DFT results

With r²SCAN, we obtain for Ca<sub>5</sub>YMg<sub>4</sub> (Pmmm) a bulk modulus of 27 GPa.
With r2SCAN+U, we obtain for SrNiTi(PO<sub>4</sub>)<sub>3</sub> (R3) a bulk modulus of 52 GPa.
Calculations on ScTi<sub>3</sub>C<sub>2</sub>S<sub>2</sub> (P3m1) with r²SCAN yield a bulk modulus of 173 GPa.
Calculations on Hf<sub>3</sub>Fe<sub>2</sub>Pd (P4/mmm) with r²SCAN yield a bulk modulus of 153 GPa.
With r²SCAN, we obtain for Y8Zn2Ga (C2/m) a bulk modulus of 50 GPa.
Calculations on C14 HfOs<sub>2</sub> with r²SCAN yield a bulk modulus of 290 GPa.
With r²SCAN, we obtain for lanthanum yttrium oxide (LaYO<sub>3</sub>) (P2<sub>1</sub>/m) a bulk modulus of 86 GPa.
Calculations on Ca<sub>4</sub>Al<sub>3</sub>CrSiBO<sub>14</sub> (P1) with r2SCAN+U yield a bulk modulus of 110 GPa.
Calculations on MnZr<sub>4</sub>(PO<sub>4</sub>)<sub>6</sub> (R-3) with r2SCAN+U yield a bulk modulus of 100 GPa.
With r²SCAN, we obtain for BaSr<sub>2</sub>Ga<sub>4</sub> (Immm) a bulk modulus of 36 GPa.
Calculations on WMoCr<sub>4</sub> (F-43m) with r²SCAN yield a bulk modulus of 284 GPa.
With r2SCAN+rVV10, we obtain for Ba<sub>2</sub>Hf<sub>3</sub>S<sub>8</sub> (C2/m) a bulk modulus of 55 GPa.